Calculations on Ca2Mn2O7 (#2) with r2SCAN+U and HSE06 yield a wavenumber of the highest-lying longitudinal polar phonon of 951 1/cm.
Calculations on K3LiP2O7 (#20) with DFT (r2SCAN) yield a k²_max (thickness-shear mode) of 0.6 %, a highest e_31,f under substrate clamping of 0.15 C/m² and a largest piezoelectric energy harvesting (PEH) figure of merit of 0.4 GPa.
Calculations on Sr2Cu3O4Cl2 (#139) (at 600 K) with DFT (r2SCAN) yield a median heat-carrier speed in the most thermally conductive direction of 2.3 km/s and a median lifetime of the phonons responsible for heat conduction along the easiest heat-flow direction of 2.4 ps.
With HSE06 + SOC, we obtain for holes in Ag2InGaTe4 (#82) a S (600 K, doping 1e+18 cm⁻³) of 540 μV/K, a S (600 K, doping 1e+19 cm⁻³) of 345 μV/K, a S (600 K, doping 1e+20 cm⁻³) of 170 μV/K and a S (600 K, doping 1e+21 cm⁻³) of 58 μV/K.